When ZnGa2Se3Te in C2 is calculated with TASK, the electron band mass is 0.23 m0. When BiMg2Sr4P3 in #8 is calculated with r2SCAN meta-GGA, the electron band mass is 0.36 m0.